Computed values

crystal	symmetry	case	functional	calculated smallest direct gap [eV]	lab value
Li3VS3Se	R3m	-	vdW-DF3-opt1	2.000	-
HgBr3 (mercury bromide)	C2	-	DD-PBE0	3.874	-
BaSrSe2O6	R-3	-	LDA	4.059	-
ScMoN3 (scandium molybdenum nitride)	Ama2	-	HSE06	2.327	-
ZnO (zinc oxide)	F-43m	+1.12% shear strain between [001] and [110]	HSE06	2.208	unstrained ZnO (zinc blende, F-43m): band gap = 3.27 eV
V4Co4SiGe3	P-43m	at 4 GPa	GW (G0W0 from PBEsol)	1.353	-
Ga3AsSb2	P-4m2	-	r2SCANh	0.771	-
NiAs-type magnesium selenide	-	-	HSE06	3.408	MgSe (zincblende, F-43m): band gap = 4.0 eV
Mg6ZnO7	I4/mmm	+0.8% biaxial strain in the (110) plane	PBEsol	3.583	-
HgZn2S3 (mercury zinc sulfide)	Imm2	-	LDA	0.943	-
BiScSeTe2	R-3m	-	rVV10	0.605	-
Sn2HfSiO8	C2/m	-	PBEsol	2.346	-